Simulation summary

formula & case & theory & remark & reaction energy of passivation with Cl$_{2}$ as the atomic reservoir, E$_{F}$ at midgap of amorphous InGaZnO$_{4}$ (negative if exothermic) [eV] & ΔE$_{pass}$ for HCl → passivated defect + 1/2 H$_{2}$, E$_{F}$ at midgap of a-InGaZnO$_{4}$ (negative = exothermic) [eV] \\
\hline
V_O–Cl complex near the a-Al$_{2}$O$_{3}$/a-InGaZnO$_{4}$ interface & a-InGaZnO$_{4}$ side of interface 1, d = 0.2 Å & r²SCAN & one site in one model; a lower structure may be missing; not checked against measurements & -0.84 & 0.13 \\